Simulation summary

scalar-relativistic ωB97M-V gives a free pair of neutral arsenic and lutetium atoms (lowest-energy state found, with respect to the isolated atoms) (remark: not checked against measurements) a pair interaction energy at an interatomic distance of 0.8 Å of 474.5 eV, a pair interaction energy at an interatomic distance of 0.9 Å of 290.8 eV, a pair interaction energy at an interatomic distance of 1 Å of 183.3 eV, a pair interaction energy at an interatomic distance of 1.1 Å of 116.6 eV, a pair interaction energy at an interatomic distance of 1.2 Å of 74.44 eV and a pair interaction energy at an interatomic distance of 1.3 Å of 47.72 eV.
ωB97M-V//ωB97X-D3(BJ) gives the gas-phase dissociative ionization e⁻ + InMe3(NMe3) → InMe3⁺ + NMe3 + 2 e⁻ (remark: not checked against measurements) a minimum energy thermochemically required for the reaction at 0 K of 8.91 eV.
r²SCAN+rVV10 predicts that iron-doped ZrO2 in the polar Pca2_1 phase, Fe on 6.25% of cation sites with compensating V_O on 1.56% of O sites (0 GPa, Zr30Fe2O63 quasirandom supercell, single configuration) (remark: not checked against measurements) has a bulk modulus (Voigt–Reuss–Hill average) of 205 GPa and a polycrystalline shear modulus in the Hill approximation of 96 GPa.
r²SCAN+rVV10 gives tetragonal (P42/nmc) ZrO2 doped with 6.25 at.% Si (cation basis) (0 GPa, Zr30Si2O64 quasirandom supercell, single configuration) a volume/cation of 33.41 Å^3.
r²SCAN on rescaled PBEsol geometries gives a self-supporting film (orientation (110), thickness 0.4 nm) of CoAl (space group Pm-3m) (number of atomic layers N = 2) (remark: not checked against measurements) an excess energy with respect to bulk at 0 K of 0.833 eV/atom and a (E − E_bulk)/A at 0 K (A the nominal surface area) of 2.37 J m⁻².
r²SCAN with HSE06 band edges gives the point defect Cu(i) in alpha-AlF3 (space group R-3c) (remark: a lower state may be missing; an unsure finite-size correction) a zero-phonon line for electron capture in charge state +2 of 7.65 eV, a relaxation energy for electron capture in charge state +2 of 1.91 eV, a mean energy of the phonons coupled to electron capture by a center of charge +2 of 60 meV, a lower bound to the Huang-Rhys S factor for electron capture at a centre in charge state +2 of 31.7, a classical barrier for nonradiative electron capture in the +2 charge state of 4.31 eV and an emission FWHM at 300 K for electron capture in charge state +2 of 0.88 eV.
RPBE gives a single F atom adsorbed on W(110) (remark: not checked against measurements) an atomic adsorption energy with respect to the isolated atom (negative means binding) of -4.664 eV.
r²SCAN+rVV10 gives a surface Pt atom (bonded to 9 Pt, and to N of the adsorbate; 0.2 Å above the adsorbate-free surface's top heavy atom; one of 2 alike) beside the adsorbed product of the step SiMe3(NMe2) → SiMe3* + NMe2* on bare Pt(111) (coverage 0.94 per nm²) (remark: the program warned about the relaxation's electronic state; the product may have lower forms) a shortest Pt–Pt bond of 2.76 Å, a longest Pt–Pt bond of 2.97 Å and a bond length between surface Pt and adsorbate N of 2.13 Å.